DFT results

Task: estimate the r2SCAN on HSE06 geometries result for N on O's site in ZrSiO4 (space group I41/amd) (charge 0, spin 1/2, about Cs symmetry, nucleus: O with 1 Si at 1.62 Å and 2 Zr at 2.13 to 2.27 Å, 2.81 Å from the atom with the most spin, mean of 2 alike) (remark: the sign means little, as η is near 1).
Answer: quadrupole coupling eQVzz/h of ¹⁷O -2.43 MHz